[HISS] MgYCu2 (Fm-3m): bulk modulus B = 68 GPa
[PET-OMat-S (machine-learned potential)] TaMoW6 (Cmmm): bulk modulus B = 276 GPa
[PET-OMat-S (machine-learned potential)] Ta8AlGaGe2 (P422): bulk modulus B = 190 GPa
[MACE-MPA-0+D3(BJ) (machine-learned potential)] Lu2AlInO6 (P21/c): bulk modulus B = 187 GPa
[DFT-PBEsol] InNiBi (F-43m): bulk modulus B = 85 GPa
[MACE-MPA-0 (machine-learned potential)] Ag2Ni3As (R-3m): bulk modulus B = 120 GPa
[DFT-PBEsol] Ba2TiSnO6 (Amm2): bulk modulus B = 136 GPa
[PET-OMat-S+D3(BJ) (machine-learned potential)] Ga5PAs3Sb (R3m): bulk modulus B = 63 GPa
[PET-MAD-S 1.6 (machine-learned potential)] TiTaCSi (Pmm2): bulk modulus B = 171 GPa
[PET-OMat-S (machine-learned potential)] HfMoN2 (P312): bulk modulus B = 286 GPa
[DFT-PBEsol] SrZnInSi2 (Imm2): bulk modulus B = 64 GPa
[PET-OMat-S (machine-learned potential)] BeCdHgS3 (P3m1): bulk modulus B = 58 GPa
[DFT-PBEsol] Ag3PS4 (P-43m): bulk modulus B = 66 GPa
[PET-OMat-S (machine-learned potential)] BaNi3 (R-3m): bulk modulus B = 67 GPa
[DFT-PBEsol] CdCuSi (F-43m): bulk modulus B = 91 GPa
[SevenNet-l3i5+D3(BJ) (machine-learned potential)] MgYInSiO6 (R3): bulk modulus B = 146 GPa